{"compound": "BaIn3Bi4", "space_group": "C2/m", "method": "r²SCAN+rVV10", "elastic modulus c11 [GPa]": 42.9, "elastic modulus c12 [GPa]": 33.0, "elastic modulus c13 [GPa]": 36.0, "elastic modulus c22 [GPa]": 63.0, "elastic modulus c23 [GPa]": 35.2, "elastic modulus c33 [GPa]": 49.4}
{"compound": "BaAg2F4", "space_group": "I41/a", "method": "DFT-r2SCAN", "elastic modulus c11 [GPa]": 52.0, "elastic modulus c12 [GPa]": 28.7, "elastic modulus c13 [GPa]": 36.5, "elastic modulus c33 [GPa]": 65.4, "elastic modulus c44 [GPa]": 10.6, "elastic modulus c66 [GPa]": 6.9}
{"compound": "ScHf3Pt4", "space_group": "Pm", "method": "DFT-r2SCAN", "elastic modulus c44 [GPa]": 73.6, "elastic modulus c55 [GPa]": 27.9, "elastic modulus c66 [GPa]": 61.1, "elastic modulus c15 [GPa]": 2.9, "elastic modulus c25 [GPa]": 4.4, "elastic modulus c35 [GPa]": 3.4}
{"compound": "Sr2TeSe", "space_group": "R3m", "method": "r²SCAN+rVV10", "elastic modulus c11 [GPa]": 67.1, "elastic modulus c12 [GPa]": 25.9, "elastic modulus c13 [GPa]": 22.7, "elastic modulus c33 [GPa]": 87.1, "elastic modulus c44 [GPa]": 24.7, "elastic modulus c14 [GPa]": -2.9}